Al4N3F3 (space group C2), (100) surface, 4.1 Å film | HSE06@PBE | electron affinity (EA) 3.69 eV
ordered In0.8Al0.2As (1 0 0) (space group I-4m2), 8.5-Å-thick slab | PBEsol | electron affinity (EA) 4.03 eV
ZnSiN2 (space group R3m), (11-20) surface, 9.3 Å film | PBE+D3(BJ) | electron affinity (EA) 4.26 eV
AgLiS (space group Cmcm), (100) surface, 9.0 Å film | PBE0@PBE | electron affinity (EA) 2.50 eV
BiInSe3, two-dimensional (2D) nanosheet, biaxially strained in-plane by -0.8% | WC (remark: doubtful) | electron affinity (EA) 5.05 eV
I2NbO (space group C2), two-dimensional (2D) nanosheet, 3-layer slab | optB86b-vdW | electron affinity (EA) 4.51 eV
BaS3Se (1 0 0) (space group P21/m), 21.7-Å-thick slab | PBEsol+D3 | electron affinity (EA) 3.88 eV
galena (PbS) (space group Fm-3m), (001) surface, 8.9 Å film | r2SCAN | electron affinity (EA) 3.32 eV; vs experiment: PbS (Fm-3m): electron affinity 4.6 eV (300 K)
C, substitutional silicon dopant in a sheet, site fraction 1/32 | r2SCAN (remark: doubtful) | electron affinity (EA) 4.34 eV
ordered Sn0.25Si0.25Ge0.5 (10-10) (space group P63mc), H-capped slab of thickness 10.7 Å | PBE | electron affinity (EA) 3.92 eV
GeS4Se4Sn3 (space group P3m1), two-dimensional (2D) nanosheet, 1 monolayer | vdW-DF-C09 (remark: doubtful) | electron affinity (EA) 5.71 eV
Ge3Si2Sn (11-20) (space group P3m1), H-capped slab of thickness 8.1 Å | r2SCAN | electron affinity (EA) 3.25 eV
2H-AlN (10-10), 10.8-Å-thick slab | PBE | electron affinity (EA) 3.04 eV; vs experiment: AlN (P63mc): electron affinity 1.9 eV
CaMg2Bi2 (space group P-3m1), (11-20) surface, 9.5 Å film | PBEsol | electron affinity (EA) 3.50 eV
GeCrTe3 (space group R-3), sheet, 1 layer | rev-vdW-DF2 | electron affinity (EA) 4.83 eV
ordered Cd0.8Zn0.2Te (1 0 0) (space group Imm2), 4.6-Å-thick slab | HSE06@PBE | electron affinity (EA) 3.18 eV
CuOSY (11-20) (space group R3m), 11.4-Å-thick slab | r2SCAN | electron affinity (EA) 2.17 eV
InGa2As3 (space group I-4m2), (100) surface, 6.2 Å film | RPBE | electron affinity (EA) 4.32 eV
Mg2S3Te3Zn4 (0 1 0) (space group Cm), 12.4-Å-thick slab | r2SCAN | electron affinity (EA) 3.45 eV
Ga2Se3, thin film exposing the (010) face, ~12 Å thick, outermost Se replaced by S | HSE06@PBE | electron affinity (EA) 3.82 eV
As2Ga3Sb (1 0 0) (space group I-4m2), 4.2-Å-thick slab | BLYP | electron affinity (EA) 3.52 eV
Ge3Si (space group P63mc), (10-10) surface, 6.8 Å film, hydrogen-capped | LDA | electron affinity (EA) 3.68 eV
BiLi3 (10-10) (space group P63/mmc), 8.3-Å-thick slab | HSE06 | electron affinity (EA) 3.43 eV
Al2AsSb (space group R3m), (11-20) surface, 10.5 Å film | LDA | electron affinity (EA) 4.56 eV